Calculated properties

[LAK] V_O defect in the Ti3AlC(001)–m-HfO2(001)–Ti3AlC(001) sandwich, in the m-HfO2 dielectric, 8.7 Å from the terminating plane of the electrode at interface 1, first shell of 3 Hf, density per area 7.5×10¹³ cm⁻² (remark: one site in one model): stable charge state for EF at the electrode Fermi level = 0.00 e, Bader charge transfer from defect to electrode, in electrons gained by the electrode = 0.01
[HSE06] La on Al's site in a stack of amorphous Al2O3 between Mo(110) electrodes, 8.5 Å from the electrode's outer plane at interface 1, in the amorphous Al2O3, at a site bonded to 4 O, 8.9×10¹³ per cm² (remark: one site in one model): stable charge state for EF at the electrode Fermi level = 0.00 e, Bader charge transfer from defect to electrode, in electrons gained by the electrode = 0.14, shortest bond length of the La atom, to O = 2.24 Å, Q_Bader(La) = 2.26 e
[r2SCAN] an O vacancy in a stack of monoclinic HfO2(010) between Pt(111) electrodes, 9.7 Å from the electrode's outer plane at interface 2, in the monoclinic HfO2, at a site bonded to 3 Hf, 9.4×10¹³ per cm² (remark: one site in one model): stable charge state for EF at the electrode Fermi level = 2 e, Bader charge transfer from defect to electrode, in electrons gained by the electrode = 0.80, minimum Hf-Hf distance across the vacant site = 3.64 Å
[r2SCAN] interstitial H in a stack of monoclinic HfO2(001) between TaC(001) electrodes, 9.1 Å from the electrode's outer plane at interface 1, in the monoclinic HfO2, 7.5×10¹³ per cm² (remark: one site in one model): stable charge state for EF at the electrode Fermi level = -1 e, Bader charge transfer from defect to electrode, in electrons gained by the electrode = -0.35, Q_Bader(H) = -0.53 e, shortest bond length of the H atom, to Hf = 1.97 Å
[r2SCAN] interstitial O in a TiN(001)/a-HfO2/TiN(001) stack, interface 1, 6.3 Å from the electrode's outermost plane, within the amorphous HfO2, 8.6×10¹³ per cm² (remark: one site in one model): stable charge state for EF at the electrode Fermi level = -2 e, Bader charge transfer from defect to electrode, in electrons gained by the electrode = -0.86, Q_Bader(O) = -1.32 e, shortest bond length of the O atom, to Hf = 1.99 Å
[r2SCAN] La_Hf point defect in a-HfO2 sandwiched by Ru(0001) contacts, interface 2, a-HfO2 side, 9.4 Å from the electrode's surface plane, site bonded to 7 O, 10.5×10¹³ /cm² (remark: one site in one model): stable charge state for EF at the electrode Fermi level = -1 e, Bader charge transfer from defect to electrode, in electrons gained by the electrode = -0.38, Q_Bader(La) = 2.19 e, shortest bond length of the La atom, to O = 2.36 Å
[r2SCAN] F-for-O substitution in a metal-insulator-metal structure (W(001) electrodes, orthorhombic Hf0.5Zr0.5O2), in orthorhombic Hf0.5Zr0.5O2, 9.0 Å from the outermost electrode plane at interface 2, site coordinated by 1 Hf and 2 Zr, 7.5×10¹³ cm⁻² (remark: one site in one model): stable charge state for EF at the electrode Fermi level = 1 e, Bader charge transfer from defect to electrode, in electrons gained by the electrode = 0.23, Q_Bader(F) = -0.81 e, shortest bond length of the F atom, to Zr = 2.16 Å
[r2SCAN] V_O in TiN(001)/m-ZrO2(010)/TiN(001) with 5.5 additional O/nm², in the m-ZrO2 dielectric, 9.4 Å from the terminating plane of the electrode at interface 2, first shell of 3 Zr, density per area 9.2×10¹³ cm⁻² (remark: one site in one model; another charge is nearly as low): stable charge state for EF at the electrode Fermi level = 2 e, Bader charge transfer from defect to electrode, in electrons gained by the electrode = 0.73, minimum Zr-Zr distance across the vacant site = 3.66 Å
[r2SCAN] O interstitial in a TaN(001)/amorphous SiO2/TaN(001) stack with 4.0 additional O per nm², interface 1, 8.3 Å from the electrode's outermost plane, within the amorphous SiO2, 8.0×10¹³ per cm² (remark: one site in one model; the defect moves or rebonds away from this site): stable charge state for EF at the electrode Fermi level = -2 e, Bader charge transfer from defect to electrode, in electrons gained by the electrode = -0.69, Q_Bader(O) = -1.67 e, shortest bond length of the O atom, to Si = 1.62 Å
[r2SCAN] O site occupied by N in a stack of amorphous Ta2O5 between two TiN(001) contacts with an extra 5.2 O per nm², interface 1, a-Ta2O5 side, 9.9 Å from the electrode's surface plane, site bonded to 2 Ta, 8.6×10¹³ /cm² (remark: one site in one model): stable charge state for EF at the electrode Fermi level = -1 e, Bader charge transfer from defect to electrode, in electrons gained by the electrode = -0.29, Q_Bader(N) = -1.42 e, shortest bond length of the N atom, to Ta = 1.81 Å
[HSE06] C_O in the Ru(0001)/a-SiO2/Ru(0001) stack with 1.1 excess O per nm², interface 1, a-SiO2 side, 9.2 Å from the electrode's surface plane, site bonded to 2 Si, 10.5×10¹³ /cm² (remark: one site in one model; includes a false magnetism of the electrode): stable charge state for EF at the electrode Fermi level = 0.00 e, Bader charge transfer from defect to electrode, in electrons gained by the electrode = -0.01, shortest bond length of the C atom, to O = 1.49 Å, Q_Bader(C) = -1.51 e
[HSE06] an O vacancy in a stack of amorphous SiO2 between TiN(001) electrodes with 1.7 more O per nm², 8.5 Å from the electrode's outer plane at interface 1, in the amorphous SiO2, at a site bonded to 2 Si, 8.6×10¹³ per cm² (remark: one site in one model): stable charge state for EF at the electrode Fermi level = 0.00 e, Bader charge transfer from defect to electrode, in electrons gained by the electrode = -0.01, minimum Si-Si distance across the vacant site = 2.39 Å
[r2SCAN] oxygen vacancy in a stack of (010)-oriented monoclinic HfO2 between two Mo(110) electrodes, in the m-HfO2 dielectric, 7.1 Å from the terminating plane of the electrode at interface 2, first shell of 3 Hf, density per area 9.4×10¹³ cm⁻² (remark: one site in one model): stable charge state for EF at the electrode Fermi level = 0.00 e, Bader charge transfer from defect to electrode, in electrons gained by the electrode = 0.01, minimum Hf-Hf distance across the vacant site = 3.30 Å
[LAK] oxygen vacancy in a stack of (010)-oriented monoclinic HfO2 between two W(110) electrodes, in the m-HfO2 dielectric, 6.3 Å from the terminating plane of the electrode at interface 1, first shell of 3 Hf, density per area 9.4×10¹³ cm⁻² (remark: one site in one model; another charge is nearly as low): stable charge state for EF at the electrode Fermi level = 1 e, Bader charge transfer from defect to electrode, in electrons gained by the electrode = 0.27
[LAK] oxygen vacancy in Pt(111)/amorphous ZrO2/Pt(111) capacitor stack, interface 1, a-ZrO2 side, 5.9 Å from the electrode's surface plane, site bonded to 3 Zr, 9.9×10¹³ /cm² (remark: one site in one model; the defect moves or rebonds away from this site; includes another atom's leaving its site; only metastable here; run without spin): stable charge state for EF at the electrode Fermi level = 2 e, Bader charge transfer from defect to electrode, in electrons gained by the electrode = 0.76
[LAK] La substituting for Al in a stack of amorphous Al2O3 sandwiched between W(110) electrodes, with 6.2 nm⁻² of excess O, interface 1, a-Al2O3 side, 9.5 Å from the electrode's surface plane, site bonded to 5 O, 8.8×10¹³ /cm² (remark: one site in one model): stable charge state for EF at the electrode Fermi level = 0.00 e
[LAK] Al on Zr's site in a stack of orthorhombic Hf0.5Zr0.5O2 between TiN(111) electrodes with 5.6 more O per nm², 5.4 Å from the electrode's outer plane at interface 1, in the orthorhombic Hf0.5Zr0.5O2, at a site bonded to 7 O, 6.3×10¹³ per cm² (remark: one site in one model; the oxide holds a little charge at the Fermi level): stable charge state for EF at the electrode Fermi level = -1 e
[LAK] Cl_O in the Mo(110)/a-SiO2/Mo(110) stack with 1.8 excess O per nm², interface 1, a-SiO2 side, 8.7 Å from the electrode's surface plane, site bonded to 2 Si, 8.9×10¹³ /cm² (remark: one site in one model; the defect moves or rebonds away from this site; another charge is nearly as low): stable charge state for EF at the electrode Fermi level = 0.00 e, Bader charge transfer from defect to electrode, in electrons gained by the electrode = -0.04, Q_Bader(Cl) = -0.79 e
[LAK] an O vacancy in a stack of amorphous HfO2 and amorphous SiO2 between TiN(001) electrodes with 1.7 more O per nm², 9.0 Å from the electrode's outer plane at interface 2 (with the amorphous SiO2) and 1.8 Å from the boundary between the oxides, in the amorphous SiO2, at a site bonded to 2 Si, 8.6×10¹³ per cm² (remark: one site in one model; only metastable here): stable charge state for EF at the electrode Fermi level = 0.00 e, Bader charge transfer from defect to electrode, in electrons gained by the electrode = 0.00
[r2SCAN] oxygen vacancy in an O-rich W(110)/a-SiO2/W(110) stack (1.8 additional O per nm²), interface 1, a-SiO2 side, 5.7 Å from the electrode's surface plane, site bonded to 2 Si, 8.8×10¹³ /cm² (remark: one site in one model): stable charge state for EF at the electrode Fermi level = 0.00 e, Bader charge transfer from defect to electrode, in electrons gained by the electrode = 0.01, minimum Si-Si distance across the vacant site = 2.35 Å
[r2SCAN] H_i in a supercell of a-HfO2 between TaN(001) electrode slabs with an added 4.8 O per nm², interface 1, 9.6 Å from the electrode's outermost plane, within the amorphous HfO2, 8.0×10¹³ per cm² (remark: one site in one model): stable charge state for EF at the electrode Fermi level = -1 e, Bader charge transfer from defect to electrode, in electrons gained by the electrode = -0.43, Q_Bader(H) = -0.56 e, shortest bond length of the H atom, to Hf = 1.94 Å